Computed values

Compound, Space group, measured, Functional, Superconducting critical temperature Tc from the isotropic Eliashberg equations [K]
DyRh3B2, "P6/mmm, No. 191", -, isotropic Eliashberg theory in r2SCAN, 4.5
LaPtSi, "P-6m2, No. 187", "LaPtSi (tI12, I41md): superconducting temperature 3.48 K", isotropic Eliashberg theory in PBEsol, 9.3
HfCdBi, P4/nmm, -, isotropic Eliashberg theory in PBEsol, 0.0
CsCl-type LiHg, Pm-3m, -, isotropic Eliashberg theory in PBEsol, 0.9
CdIn3Sb4, "P-43m, No. 215", -, isotropic Eliashberg theory in PBEsol, 0.0
Mg2Pt, I4/mcm, -, isotropic Eliashberg theory in PBEsol, 0.0
ZrInH, "P-6m2, No. 187", -, isotropic Eliashberg theory in r2SCAN, 0.0
B2 LuAu, -, superconducting temperature 0.37 K (CsCl type), isotropic Eliashberg theory in PBEsol, 0.3
ZrReTc, "Imma, No. 74", -, isotropic Eliashberg theory in r2SCAN, 17.3
sudburyite (PdSb), P63/mmc, superconducting temperature 1.5 K (B8_1), isotropic Eliashberg theory in PBEsol, 0.7
CaRu2P2, "I4/mmm, No. 139", -, isotropic Eliashberg theory in PBEsol, 0.0
Lu2Au3, I4/mmm, -, isotropic Eliashberg theory in PBEsol, 0.0